According to PBEsol, interstitial He in monoclinic ZrO2 (space group P21/c) (in the lowest form on its migration path) (remark: not checked against measurements) has a lowest principal value of the elastic dipole (positive if it expands the crystal) (charge 0) of 2.2 eV, a middle principal value of the elastic dipole (positive if it expands the crystal) (charge 0) of 3.1 eV and a highest principal value of the elastic dipole (positive if it expands the crystal) (charge 0) of 4.5 eV.
According to r2SCAN, Hg on the Ga site (Hg_Ga) in monoclinic ZnGaInO4 (space group P2/m) (with its cations ordered, in its lowest form at each charge) (remark: not checked against measurements) has a lowest principal value of the elastic dipole (positive if it expands the crystal) (charge -1, Fermi level at the valence band top) of 10.8 eV, a middle principal value of the elastic dipole (positive if it expands the crystal) (charge -1, Fermi level at the valence band top) of 13.9 eV and a highest principal value of the elastic dipole (positive if it expands the crystal) (charge -1, Fermi level at the valence band top) of 16.8 eV.
At the PBEsol level, the complex formed by Cu on the Ca site and a Ca monovacancy (Cu_Ca–V_Ca) in α-CaF2 (in the lowest form on its migration path) (remark: a rival form or path lies close; the supercell may bias an open shell's anisotropy; not checked against measurements) shows a lowest principal value of the elastic dipole (positive if it expands the crystal) (charge -2, Fermi level at the valence band top) of 4.4 eV, a middle principal value of the elastic dipole (positive if it expands the crystal) (charge -2, Fermi level at the valence band top) of 4.8 eV and a highest principal value of the elastic dipole (positive if it expands the crystal) (charge -2, Fermi level at the valence band top) of 11.7 eV.
At the r2SCAN level, Sn at an interstitial site (Sn_i) in hexagonal La2O3 (space group P-3m1) (in the lowest form on its migration path) (remark: a rival form or path lies close; not checked against measurements) shows a lowest principal value of the elastic dipole (positive if it expands the crystal) (charge +4, Fermi level at the valence band top) of 10.5 eV, a middle principal value of the elastic dipole (positive if it expands the crystal) (charge +4, Fermi level at the valence band top) of 10.5 eV and a highest principal value of the elastic dipole (positive if it expands the crystal) (charge +4, Fermi level at the valence band top) of 35.0 eV.
At the r2SCAN level, Mn on the Hf site (Mn_Hf) in monoclinic ZrHfO4 (space group Pc) (an ordered alloy, in its lowest form at each charge) (remark: the supercell may bias an open shell's anisotropy; not checked against measurements) shows a lowest principal value of the elastic dipole (positive if it expands the crystal) (charge 0) of -10.3 eV, a middle principal value of the elastic dipole (positive if it expands the crystal) (charge 0) of -5.1 eV and a highest principal value of the elastic dipole (positive if it expands the crystal) (charge 0) of 2.8 eV.
At the HSE06 level, the complex formed by Si on the B site and H at an interstitial site (Si_B–H_i) in cubic BN (space group F-43m) (in its lowest form at each charge) (remark: not checked against measurements) shows a lowest principal value of the elastic dipole (positive if it expands the crystal) (charge 0) of 18.7 eV, a middle principal value of the elastic dipole (positive if it expands the crystal) (charge 0) of 26.8 eV and a highest principal value of the elastic dipole (positive if it expands the crystal) (charge 0) of 26.8 eV.
At the DD-r²SCAN level, interstitial H next to interstitial H in zinc-blende ZnSe (space group F-43m) (in its lowest form at each charge) (remark: the pair may not be bound; not checked against measurements) shows a lowest principal value of the elastic dipole (positive if it expands the crystal) (charge +2, Fermi level at the valence band top) of 11.5 eV, a middle principal value of the elastic dipole (positive if it expands the crystal) (charge +2, Fermi level at the valence band top) of 13.1 eV and a highest principal value of the elastic dipole (positive if it expands the crystal) (charge +2, Fermi level at the valence band top) of 15.9 eV.
At the r2SCAN level, Pt on the Si site (Pt_Si) in 4H-SiC (in its lowest form at each charge) (remark: not checked against measurements) shows a lowest principal value of the elastic dipole (positive if it expands the crystal) (charge -1, Fermi level at the valence band top) of 9.4 eV, a middle principal value of the elastic dipole (positive if it expands the crystal) (charge -1, Fermi level at the valence band top) of 9.4 eV and a highest principal value of the elastic dipole (positive if it expands the crystal) (charge -1, Fermi level at the valence band top) of 14.7 eV.
According to r2SCAN, the complex formed by F on the O site and an Y monovacancy (F_O–V_Y) in cubic Y2O3 (space group Ia-3) (in its lowest form at each charge) (remark: not checked against measurements) has a lowest principal value of the elastic dipole (positive if it expands the crystal) (charge -2, Fermi level at the valence band top) of 5.2 eV, a middle principal value of the elastic dipole (positive if it expands the crystal) (charge -2, Fermi level at the valence band top) of 7.2 eV and a highest principal value of the elastic dipole (positive if it expands the crystal) (charge -2, Fermi level at the valence band top) of 16.0 eV.
According to r2SCAN, the complex formed by a B monovacancy and H at an interstitial site (V_B–H_i) in cubic BAs (in its lowest form at each charge) (remark: not checked against measurements) has a lowest principal value of the elastic dipole (positive if it expands the crystal) (charge 0) of 0.6 eV, a middle principal value of the elastic dipole (positive if it expands the crystal) (charge 0) of 0.6 eV and a highest principal value of the elastic dipole (positive if it expands the crystal) (charge 0) of 8.1 eV.
At the HSE06 level, the complex formed by B on the Si site and H at an interstitial site (B_Si–H_i) in tetragonal HfSiO4 (space group I4_1/amd) (in its lowest form at each charge) (remark: not checked against measurements) shows a lowest principal value of the elastic dipole (positive if it expands the crystal) (charge 0) of -9.7 eV, a middle principal value of the elastic dipole (positive if it expands the crystal) (charge 0) of -6.1 eV and a highest principal value of the elastic dipole (positive if it expands the crystal) (charge 0) of 3.7 eV.
According to HSE06, the complex formed by F on the O site and H at an interstitial site (F_O–H_i) in quartz-type GeO2 (in its lowest form at each charge) (remark: the pair may not be bound; not checked against measurements) has a lowest principal value of the elastic dipole (positive if it expands the crystal) (charge +2, Fermi level at the valence band top) of -4.9 eV, a middle principal value of the elastic dipole (positive if it expands the crystal) (charge +2, Fermi level at the valence band top) of -0.2 eV and a highest principal value of the elastic dipole (positive if it expands the crystal) (charge +2, Fermi level at the valence band top) of 3.1 eV.
According to DD-r²SCAN, O on the N site (O_N) in orthorhombic Si2N2O (space group Cmc2_1) (in its lowest form at each charge) (remark: not checked against measurements) has a lowest principal value of the elastic dipole (positive if it expands the crystal) (charge +1, Fermi level at the valence band top) of -7.1 eV, a middle principal value of the elastic dipole (positive if it expands the crystal) (charge +1, Fermi level at the valence band top) of -5.1 eV and a highest principal value of the elastic dipole (positive if it expands the crystal) (charge +1, Fermi level at the valence band top) of -2.1 eV.
According to DD-r²SCAN, In on Si's site next to a vacancy of Si in diamond cubic Si (space group Fd-3m) (in its lowest form at each charge) has a lowest principal value of the elastic dipole (positive if it expands the crystal) (charge +1, Fermi level at the valence band top) of -15.0 eV, a middle principal value of the elastic dipole (positive if it expands the crystal) (charge +1, Fermi level at the valence band top) of -3.0 eV and a highest principal value of the elastic dipole (positive if it expands the crystal) (charge +1, Fermi level at the valence band top) of -3.0 eV.
According to r2SCAN, Pd on Si's site in beta-Si3N4 (space group P63/m) (in its lowest form at each charge) (remark: the supercell may bias an open shell's anisotropy; not checked against measurements) has a lowest principal value of the elastic dipole (positive if it expands the crystal) (charge -2, Fermi level at the valence band top) of 13.9 eV, a middle principal value of the elastic dipole (positive if it expands the crystal) (charge -2, Fermi level at the valence band top) of 22.8 eV and a highest principal value of the elastic dipole (positive if it expands the crystal) (charge -2, Fermi level at the valence band top) of 29.6 eV.
According to r2SCAN, H at an interstitial site (H_i) in c-In2O3 (in its lowest form at each charge) (remark: not checked against measurements) has a lowest principal value of the elastic dipole (positive if it expands the crystal) (charge +1, Fermi level at the valence band top) of 2.9 eV, a middle principal value of the elastic dipole (positive if it expands the crystal) (charge +1, Fermi level at the valence band top) of 3.7 eV and a highest principal value of the elastic dipole (positive if it expands the crystal) (charge +1, Fermi level at the valence band top) of 5.3 eV.
At the DD-r²SCAN level, C on O's site in alpha-Al2O3 (space group R-3c) (in its lowest form at each charge) (remark: the supercell may bias an open shell's anisotropy; not checked against measurements) shows a lowest principal value of the elastic dipole (positive if it expands the crystal) (charge 0) of 4.6 eV, a middle principal value of the elastic dipole (positive if it expands the crystal) (charge 0) of 4.9 eV and a highest principal value of the elastic dipole (positive if it expands the crystal) (charge 0) of 18.0 eV.
According to RPBE, an In-vacancy complex (In_Mo–V_Mo) in cubic Mo (space group Im-3m) (in the lowest form on its migration path) (remark: the same calculation in PBEsol missed its lab check) has a lowest principal value of the elastic dipole (positive if it expands the crystal) of -5.9 eV, a middle principal value of the elastic dipole (positive if it expands the crystal) of -0.5 eV and a highest principal value of the elastic dipole (positive if it expands the crystal) of -0.5 eV.
According to r2SCAN, Cl at an interstitial site (Cl_i) in zinc-blende AlAs (space group F-43m) (in the lowest form on its migration path) (remark: not checked against measurements) has a lowest principal value of the elastic dipole (positive if it expands the crystal) (charge +1, Fermi level at the valence band top) of 5.3 eV, a middle principal value of the elastic dipole (positive if it expands the crystal) (charge +1, Fermi level at the valence band top) of 6.3 eV and a highest principal value of the elastic dipole (positive if it expands the crystal) (charge +1, Fermi level at the valence band top) of 20.9 eV.
According to r2SCAN, K at an interstitial site (K_i) in α-quartz SiO2 (space group P3_221) (in its lowest form at each charge) (remark: depends on the cell's size; not checked against measurements) has a lowest principal value of the elastic dipole (positive if it expands the crystal) (charge +1, Fermi level at the valence band top) of 5.0 eV, a middle principal value of the elastic dipole (positive if it expands the crystal) (charge +1, Fermi level at the valence band top) of 5.3 eV and a highest principal value of the elastic dipole (positive if it expands the crystal) (charge +1, Fermi level at the valence band top) of 12.0 eV.
At the r2SCAN level, H at an interstitial site (H_i) in B31 NiSi (in the lowest form on its migration path) (remark: not checked against measurements) shows a lowest principal value of the elastic dipole (positive if it expands the crystal) of 1.9 eV, a middle principal value of the elastic dipole (positive if it expands the crystal) of 4.3 eV and a highest principal value of the elastic dipole (positive if it expands the crystal) of 4.8 eV.
According to r2SCAN, the complex formed by C on the O site and H at an interstitial site (C_O–H_i) in m-HfO2 (in its lowest form at each charge) (remark: not checked against measurements) has a lowest principal value of the elastic dipole (positive if it expands the crystal) (charge +1, Fermi level at the valence band top) of -0.6 eV, a middle principal value of the elastic dipole (positive if it expands the crystal) (charge +1, Fermi level at the valence band top) of 5.7 eV and a highest principal value of the elastic dipole (positive if it expands the crystal) (charge +1, Fermi level at the valence band top) of 9.4 eV.
At the HSE06 level, N at an interstitial site (N_i) in diamond (C) (in its lowest form at each charge) shows a lowest principal value of the elastic dipole (positive if it expands the crystal) (charge -1, Fermi level at the valence band top) of 8.6 eV, a middle principal value of the elastic dipole (positive if it expands the crystal) (charge -1, Fermi level at the valence band top) of 13.4 eV and a highest principal value of the elastic dipole (positive if it expands the crystal) (charge -1, Fermi level at the valence band top) of 64.8 eV.
At the r2SCAN level, Ge on the N site (Ge_N) in 2H-AlN (in its lowest form at each charge) (remark: not checked against measurements) shows a lowest principal value of the elastic dipole (positive if it expands the crystal) (charge -1, Fermi level at the valence band top) of 18.2 eV, a middle principal value of the elastic dipole (positive if it expands the crystal) (charge -1, Fermi level at the valence band top) of 31.0 eV and a highest principal value of the elastic dipole (positive if it expands the crystal) (charge -1, Fermi level at the valence band top) of 31.0 eV.
According to HSEsol, Si on the Sn site (Si_Sn) in rutile SnO2 (space group P4_2/mnm) (in its lowest form at each charge) (remark: not checked against measurements) has a lowest principal value of the elastic dipole (positive if it expands the crystal) (charge 0) of -24.8 eV, a middle principal value of the elastic dipole (positive if it expands the crystal) (charge 0) of -18.2 eV and a highest principal value of the elastic dipole (positive if it expands the crystal) (charge 0) of -16.6 eV.
According to RPBE, interstitial C in C54 TiSi2 (space group Fddd) (in the lowest form on its migration path) (remark: a rival form or path lies close; not checked against measurements) has a lowest principal value of the elastic dipole (positive if it expands the crystal) of -2.4 eV, a middle principal value of the elastic dipole (positive if it expands the crystal) of -1.0 eV and a highest principal value of the elastic dipole (positive if it expands the crystal) of 13.5 eV.
At the DD-r²SCAN level, a substitutional O dopant (O_Ge) in diamond-cubic Ge (in its lowest form at each charge) shows a lowest principal value of the elastic dipole (positive if it expands the crystal) (charge -2, Fermi level at the valence band top) of -13.9 eV, a middle principal value of the elastic dipole (positive if it expands the crystal) (charge -2, Fermi level at the valence band top) of 0.9 eV and a highest principal value of the elastic dipole (positive if it expands the crystal) (charge -2, Fermi level at the valence band top) of 2.3 eV.
At the r2SCAN level, P on S's site in zinc-blende ZnS (space group F-43m) (in its lowest form at each charge) (remark: not checked against measurements) shows a lowest principal value of the elastic dipole (positive if it expands the crystal) (charge 0) of -1.2 eV, a middle principal value of the elastic dipole (positive if it expands the crystal) (charge 0) of 1.7 eV and a highest principal value of the elastic dipole (positive if it expands the crystal) (charge 0) of 1.7 eV.
According to DD-r²SCAN, O on P's site next to a vacancy of Ga in zinc-blende GaP (space group F-43m) (in its lowest form at each charge) (remark: not checked against measurements) has a lowest principal value of the elastic dipole (positive if it expands the crystal) (charge -1, Fermi level at the valence band top) of -19.2 eV, a middle principal value of the elastic dipole (positive if it expands the crystal) (charge -1, Fermi level at the valence band top) of -13.7 eV and a highest principal value of the elastic dipole (positive if it expands the crystal) (charge -1, Fermi level at the valence band top) of -5.0 eV.
According to DD-r²SCAN, Bi on the Zn site (Bi_Zn) in wurtzite ZnO (in its lowest form at each charge) (remark: not checked against measurements) has a lowest principal value of the elastic dipole (positive if it expands the crystal) (charge +3, Fermi level at the valence band top) of 16.8 eV, a middle principal value of the elastic dipole (positive if it expands the crystal) (charge +3, Fermi level at the valence band top) of 24.5 eV and a highest principal value of the elastic dipole (positive if it expands the crystal) (charge +3, Fermi level at the valence band top) of 24.5 eV.
At the PBEsol level, a substitutional Zr dopant (Zr_Ru) in hexagonal close-packed Ru (remark: this method missed its lab check) shows a lowest principal value of the elastic dipole (positive if it expands the crystal) of 12.6 eV, a middle principal value of the elastic dipole (positive if it expands the crystal) of 12.6 eV and a highest principal value of the elastic dipole (positive if it expands the crystal) of 16.8 eV.
At the HSE06 level, the complex formed by a Be monovacancy and H at an interstitial site (V_Be–H_i) in wurtzite BeO (in its lowest form at each charge) (remark: not checked against measurements) shows a lowest principal value of the elastic dipole (positive if it expands the crystal) (charge +1, Fermi level at the valence band top) of 1.6 eV, a middle principal value of the elastic dipole (positive if it expands the crystal) (charge +1, Fermi level at the valence band top) of 3.7 eV and a highest principal value of the elastic dipole (positive if it expands the crystal) (charge +1, Fermi level at the valence band top) of 9.9 eV.